Calculated properties

GaAlN2 [Cm], (010)-oriented surface, 7.9 Å thick film
functional: PET-OMat-S+D3(BJ) (machine-learned potential)
γ_surf: 2.40 J m⁻²